Crystal & Symmetry & Case & Method & Remark & Substitutional energy [eV] \\
\hline
cubic Nb3Sn & - & Bi on the Sn site, 1 out of 8 & PBEsol & - & 0.75 \\
CaMgGe & Pnma, No. 62 & P on the Ge site, 1 out of 8 & r2SCAN+SOC & doubtful: it includes the strain energy of another functional's geometry & -0.56 \\
TiAl2 & I41/amd & Mg substituting for Al (next to 8 Al and 4 Ti), 1 in 16 & LDA & doubtful: it includes the strain energy of another functional's geometry & 1.06 \\
MgAl2Se4 & P-42m, No. 111 & Ga on the Al site, 1 out of 8 & HSE06 & - & 0.76 \\
HfZr3O & R-3m, No. 166 & Se on the O site, 1 out of 7 & BEEF-vdW & doubtful: it includes the strain energy of another functional's geometry & 4.70 \\
Sc8P3S4 & C2/m, No. 12 & As on the P site (site 2 of 2), 1 out of 6 & PET-OMAD-S (machine-learned potential) & - & 0.45 \\
MoAl5 & P6322, No. 182 & Sb on the Mo site, 1 out of 8 & HSE06 & - & 4.58 \\
PdTe2 & P-3m1 & Ca substituting for Pd, 1 in 9 & r²SCAN & - & -0.38 \\
Hf2GaAs3 & P-4m2, No. 115 & Hg on the Ga site, 1 out of 8 & r²SCAN & - & 1.10 \\
In4Ga3As3Sb4 & P1, No. 1 & Zn on the In site (site 1 of 4), 1 out of 8 & r2SCAN+rVV10 & - & 0.35 \\
Hg4SSe2Te & Pmm2, No. 25 & As on the Se site, 1 out of 8 & PET-OMat-S (machine-learned potential) & - & 0.96 \\
La4Ti3O12 & R-3, No. 148 & Bi on the Ti site (site 2 of 2), 1 out of 6 & PBEsol & doubtful: two programs disagree under PBEsol & 8.10 \\
Hf4Co7Ge6 & Im-3m & W substituting for Co (6-fold site), 1 in 14 & MS0 & doubtful: it includes the strain energy of another functional's geometry & 0.62 \\
YTaN2 & P63/mmc, No. 194 & Gd on the Y site, 1 out of 8 & HSE06 & doubtful: it includes the strain energy of another functional's geometry & 0.60 \\
rock-salt InP & - & Te on the In site, 1 out of 27 & r²SCAN & - & 0.81 \\
Ag3NO3Se & R3c, No. 161 & Co on the Ag site, 1 out of 12 & r²SCAN & - & 0.20 \\
VSiTe & P4/nmm & Se substituting for Te, 1 in 8 & optPBE-vdW & - & -0.49 \\
Pd2Ag7 & P-31m & Au substituting for Ag (next to 10 Ag and 2 Pd), 1 in 21 & HSE06 & doubtful: it includes the strain energy of another functional's geometry & -0.17 \\
Ca3PtZn8 & R-3m & In substituting for Zn (6-fold site), 1 in 32 & BEEF-vdW & doubtful: it includes the strain energy of another functional's geometry & 0.29 \\
Ti8C5 & R-3m, No. 166 & Zn on the Ti site (3-fold site), 1 out of 16 & BEEF-vdW & doubtful: it includes the strain energy of another functional's geometry & 2.00 \\
TaCoCuAl & P4mm & Ir substituting for Co, 1 in 8 & HSE06 & doubtful: the cell isn't fully relaxed & -1.60 \\
CrMnAl & I4mm, No. 107 & Nb on the Cr site, 1 out of 9 & r2SCAN+rVV10 & - & 0.38 \\
AlB2-type ScB2 & - & N on the B site, 1 out of 16 & r²SCAN & - & 0.73 \\
CrO2F2 & P21/c & S substituting for O (site 1 of 2), 1 in 16 & r²SCAN & doubtful: it includes the strain energy of another functional's geometry & 2.10 \\